Calculated properties

- H diffusion in the Cu bulk: r2SCAN (remark: this method missed its lab check) relative energy of substitutional H, referenced to the most stable H state there 0.96 eV, relative energy of interstitial H, referenced to the most stable H state there 0.00 eV
- reaction SiCl$_4$* → SiCl$_3$* + Cl* on Ru/Si-terminated CsCl-type RuSi(110) with 16.5 Ru per nm² preadsorbed, periodic surface cell of 0.97 square nanometres: RPBE//rev-vdW-DF2 (remark: the program warned about an electronic state; the saddle is mainly another motion than the bond's breaking; it binds differently on the clean surface; DFT didn't follow the whole path; the clean surface's value is doubtful; further bonds break past the saddle) difference in gas-referenced transition-state energy between the covered and clean surfaces (covered − clean) -0.94 eV
- alpha-Al$_2$O$_3$, Zr-H pair (Zr$_{Al}$–H$_{i}$), charge +1, spin 1/2, about C1 symmetry, nucleus: O with 3 Al at 1.85 to 1.98 Å, 1 Zr at 2.01 Å and 1 H at 2.07 Å, 2.07 Å from the atom with the most spin, mean of 2 alike: HSE06 (remark: this charge is never the stable one) isotropic hyperfine interaction with the oxygen-17 nucleus -7.10 MHz, electron–nuclear dipolar coupling constant T for ¹⁷O (A∥ = A$_{iso}$ + 2T) -7.17 MHz, quadrupolar coupling constant χ of oxygen-17 2.38 MHz, η 0.89, spin density integrated over the atom's Voronoi cell 0.037 electrons, spin-up minus spin-down s occupation in the atom's PAW sphere 0.001 electrons
- gaseous WCl5(NiPr2)⁻, doublet, anion of: pentachloro(diisopropylamido)tungsten: ωB97X-D3(BJ) largest chlorine–tungsten–nitrogen bond angle 180 °